DFT (PBEsol) run on zinc tantalate (C2), (001) surface plane, 5.8 Å thick layer finished: CBM depth below vacuum = 2.15 eV
PBE+D3(BJ) run on cadmoselite (cadmium selenide), (10-10) surface plane, 3.8 Å thick layer finished: CBM depth below vacuum = 3.59 eV; vs experimental value: CdSe (P63mc): electron affinity 4.95 eV (approximate value)
DFT-LDA run on GaAlNP (P3m1), (11-20) surface plane, 7.0 Å thick layer finished: CBM depth below vacuum = 4.50 eV
DFT (PBE) run on CdHg4Te5 (I-4m2), (100) surface, 9.4 Å film finished: CBM depth below vacuum = 4.36 eV
PBE+D3(BJ) run on AuBr (P42/ncm), sheet, 1 layer finished: CBM depth below vacuum = 3.39 eV
DFT (PBEsol) run on lithium thioindate, (11-20)-oriented slab, around 8 Å in thickness, indices relative to the ordered structure's axes, outermost S exchanged for Se finished: CBM depth below vacuum = 3.94 eV
DFT (PBE) run on HfSnO4 (C2/m), (100) surface plane, 5.3 Å thick layer finished: CBM depth below vacuum = 4.48 eV
r2SCAN+D3(BJ)-ATM run on ordered Sb2S1.5Te1.5 (Cm), 2D sheet, 2L (remark: doubtful) finished: CBM depth below vacuum = 5.48 eV
DFT (r2SCAN) run on Cd3SSe2 (Imm2), (010) surface, 6.4 Å film finished: CBM depth below vacuum = 3.95 eV
DFT-LDA run on AuAlTe2 (P3m1), (11-20) surface plane, 4.4 Å thick layer finished: CBM depth below vacuum = 3.55 eV
rev-vdW-DF2 run on SrBiS2F (P4/nmm), sheet, 1 layer finished: CBM depth below vacuum = 4.51 eV
DFT (PBEsol) run on c-boron phosphide, (110) surface plane, 11.2 Å thick layer finished: CBM depth below vacuum = 5.41 eV
PW91 run on Hg3SeTe2 (P3m1), (11-20) surface plane, 9.0 Å thick layer finished: CBM depth below vacuum = 4.43 eV
DFT-LDA run on rutile hafnium oxide, (100) surface plane, 12.1 Å thick layer finished: CBM depth below vacuum = 3.88 eV; vs experimental value: HfO2 (phase not stated): electron affinity 2.7 eV
HSE06@PBE run on Li4CdP2 (R-3m), (11-20) surface plane, 6.6 Å thick layer finished: CBM depth below vacuum = 3.16 eV
DFT (PBEsol) run on SrZnNF (P4/nmm), (100) surface plane, 5.5 Å thick layer finished: CBM depth below vacuum = 2.80 eV
HSE06@PBE run on MoSSe (Pnma), 2D sheet, thickness 1 layer finished: CBM depth below vacuum = 3.62 eV
DFT (PBEsol) run on ordered Mg0.25Zn0.75O (Imm2), (100) surface plane, 6.9 Å thick layer finished: CBM depth below vacuum = 4.08 eV
HSE06@PBE run on Hf2ZrS5Se (Cm), 2D sheet, 2L finished: CBM depth below vacuum = 4.83 eV
DFT (PBEsol) run on YTeF (P4/nmm), (100) surface plane, 12.2 Å thick layer finished: CBM depth below vacuum = 3.70 eV
DFT (r2SCAN) run on SnGeO4 (P-421m), (100) surface, 6.9 Å film finished: CBM depth below vacuum = 6.02 eV
optB86b-vdW run on cristobalite-like germanium diselenide (I-42d), (110) surface plane, 8.2 Å thick layer finished: CBM depth below vacuum = 4.66 eV
DFT (PBEsol) run on monoclinic GaAlO3, (100) surface plane, 5.9 Å thick layer finished: CBM depth below vacuum = 4.03 eV
HSE06@PBE run on silver thiophosphate (Pmn2_1), (100) surface plane, 11.3 Å thick layer finished: CBM depth below vacuum = 3.43 eV